Computed values

Sr2CaH6 [Pnma] was studied in hybrid DFT (HSE06), where its calculated direct gap Eg^dir equals 4.11 eV.
TaIrSi [Pnma] was studied in DFT (r2SCAN), where its enthalpy of formation equals -0.9 eV atom⁻¹.
Sr₃BiO₅ [Pm] was studied in DFT (r2SCAN), where its net magnetic moment μ equals 0.0 μ_B/atom.
Within DFT (r2SCAN), ZrCoPd₂ [P4/mmm] (remark: the magnetic order is undecided) is found to have a largest site-resolved magnetic moment of 1.73 Bohr magnetons, a volume magnetization μ0M of 0.16 T, a Fermi-level spin polarization magnitude of 76 % and an E(lowest non-FM order) − E(FM) of 0.0 meV per magnetic atom.
Within DFT (PBEsol), Mg₆Co₅Zn [Imma] is found to have a shear modulus G of 53 GPa and a Young's modulus (Y) of 129 GPa.
Within r2SCAN+rVV10, NbPTe₃Se [Cmmm] is found to have an enthalpy of formation of -0.3 eV atom⁻¹.
Within DFT (r2SCAN), Sr₃PtN₂S₂ [Pm] is found to have a largest site-resolved magnetic moment of 0.06 Bohr magnetons, a volume magnetization μ0M of 0.01 T, a Fermi-level spin polarization magnitude of 12 % and an E(lowest non-FM order) − E(FM) of 6 meV per magnetic atom.
Within DFT (r2SCAN), MnOs₂B₂ [P3̄m1] is found to have a shear modulus G of 153 GPa and a Young's modulus (Y) of 379 GPa.
MgCo₂MnO₄ [Pm] was studied in r2SCAN+U, where its largest site-resolved magnetic moment equals 3.99 Bohr magnetons, its volume magnetization μ0M equals 0.12 T and its E(lowest non-FM order) − E(FM) equals -83 meV per magnetic atom.
Within derived from DFT (r2SCAN), Cs10Rb2TiPb5Sn3S4 [P1] (start: r²SCAN) is found to have an energy gap Eg of the r²SCAN calculation used as input to G₀W₀ of 0.95 eV.
Experiment gives CoO (cubic, Fm-3m) a formation enthalpy of -237.9 kJ/mol (298.15 K). wurtzite cobaltous oxide [P6₃mc] was studied in r2SCAN+U, where its enthalpy of formation equals -1.2 eV atom⁻¹.
MnRu₂O₆ [P3̄1m] was studied in hybrid DFT (HSE06), where its atomic volume equals 11 Å^3/atom.
Within r2SCAN+rVV10, FeSi₃P₅ [P1] is found to have an atomic volume of 16 Å^3/atom.
Within r2SCAN+U, GaMoO3 [P63/mmc] is found to have a density of 6.33 g/cm3 and an E_hull (compound itself excluded from the hull) of -7 meV per atom.
Within r2SCAN+rVV10, WNi₃P₅ [Pmn2₁] is found to have an enthalpy of formation of -0.5 eV atom⁻¹.
Within DFT (r2SCAN), Pb4Ni4O13 [F-43m] is found to have a net magnetic moment μ of 0.2 μ_B/atom.